amorphous SiOCN containing 11 atomic percent hydrogen (modeled as Si<sub>40</sub>O<sub>40</sub>N<sub>18</sub>C<sub>10</sub>H<sub>14</sub>), reaction Si-O + NH3 → Si-NH2 + H-O of one molecule with one Si-O bond, at one 1.64 Å bond picked as typical, with the attacked Si bonded to 4 O, and the leaving O to 2 Si at an angle of 114° to the bond by PBE0-D3(BJ) on r²SCAN+rVV10 geometries (remark: not checked against measurements; the glass is a bond-switching model) -> insertion energy of the intact molecule from the gas phase to a site beside the bond in the empty glass -0.37 eV
vitreous Si<sub>3</sub>N<sub>4</sub>, reaction Si-N + H2 → Si-H + H-N of one molecule with one Si-N bond, at one 1.79 Å bond picked for a low transition state, with the attacked Si bonded to 4 N, and the leaving N to 3 Si at angles of 108° and 123° to the bond by r²SCAN+rVV10 (remark: not checked against measurements; a learned potential made the glass) -> insertion energy of the intact molecule from the gas phase to a site beside the bond in the empty glass 0.85 eV
a-BN (sp²), reaction B-N + NH3 → B-NH2 + H-N of one molecule with one B-N bond, at one 1.5 Å bond picked as typical, with the attacked B bonded to 3 N, and the leaving N to 3 B at angles of 114° and 115° to the bond by rev-vdW-DF2 on r²SCAN+rVV10 geometries (remark: not checked against measurements; the glass is a bond-switching model; other bonds change too) -> insertion energy of the intact molecule from the gas phase to a site beside the bond in the empty glass 0.18 eV
Si-rich a-SiN:H with 13 at.% H (Si<sub>52</sub>N<sub>56</sub>H<sub>16</sub> model), reaction Si-H + H2O → Si-OH + H2 of one molecule with one Si-H bond, at one 1.49 Å bond picked as typical, with the attacked Si bonded to 1 H, 1 N and 2 Si, and the leaving H to 1 Si by r²SCAN on r²SCAN+rVV10 geometries (remark: not checked against measurements; the glass is a bond-switching model) -> insertion energy of the intact molecule from the gas phase to a site beside the bond in the empty glass -0.52 eV